When Mg4TiN4 [P-1] is calculated with r2SCAN+rVV10, the density ρ is 3.14 g/cm³, the ΔE vs. competing phases is 43 meV atom⁻¹ and the atomization energy per atom is 4.70 eV per atom.
When BiMg₂FeO₆ [R3] is calculated with r2SCAN+rVV10, the density ρ is 6.17 g/cm³, the ΔE vs. competing phases is 30 meV atom⁻¹ and the atomization energy per atom is 4.80 eV per atom.
When KAg₂NbSe₄ [Ama2] is calculated with r2SCAN+rVV10, the density ρ is 4.74 g/cm³, the ΔE vs. competing phases is 20 meV atom⁻¹ and the atomization energy per atom is 3.83 eV per atom.
Experimentally, Na2SiO3 (Cmc21) has a density of 2.61 g/cm³ (orthorhombic, 293 K). We ran r²SCAN on Na2SiO3 [Cmc21] and found that its density ρ is 2.65 g/cm³, its ΔE vs. competing phases is -46 meV atom⁻¹ and its atomization energy per atom is 5.11 eV per atom.
We ran r²SCAN on Bi12Ta3ReO28 [P1] and found that its density ρ is 9.32 g/cm³, its ΔE vs. competing phases is 30 meV atom⁻¹ and its atomization energy per atom is 4.92 eV per atom.
When Ba4Cu2Sc2O9 [Fmmm] is calculated with r²SCAN, the density ρ is 5.56 g/cm³, the ΔE vs. competing phases is 8 meV atom⁻¹ and the atomization energy per atom is 5.62 eV per atom.
We ran r2SCAN+rVV10 on CsCu2VSe4 [Ama2] and found that its density ρ is 5.03 g/cm³, its ΔE vs. competing phases is -25 meV atom⁻¹ and its atomization energy per atom is 3.95 eV per atom.
We ran r²SCAN on Mn₂CoGa [Imm2] and found that its density ρ is 7.56 g/cm³, its ΔE vs. competing phases is 40 meV atom⁻¹, its atomization energy per atom is 3.74 eV per atom and its total DOS at the Fermi energy is 0.29 per eV per atom.
When Ni₄Cu₃Al [I4/mmm] is calculated with r²SCAN, the density ρ is 8.50 g/cm³, the ΔE vs. competing phases is 59 meV atom⁻¹, the atomization energy per atom is 4.39 eV per atom and the total DOS at the Fermi energy is 0.53 per eV per atom.
When Sc2BiTe [R-3m] is calculated with r2SCAN+rVV10, the density ρ is 6.81 g/cm³, the ΔE vs. competing phases is 41 meV atom⁻¹, the atomization energy per atom is 4.46 eV per atom and the total DOS at the Fermi energy is 0.54 per eV per atom.
When In₃AsSe₆ [Pm] is calculated with r²SCAN, the density ρ is 5.31 g/cm³, the ΔE vs. competing phases is 43 meV atom⁻¹ and the atomization energy per atom is 3.03 eV per atom.
When Ba5SrTa36O96 [C2] is calculated with r²SCAN, the density ρ is 8.11 g/cm³, the ΔE vs. competing phases is 8 meV atom⁻¹ and the atomization energy per atom is 7.30 eV per atom.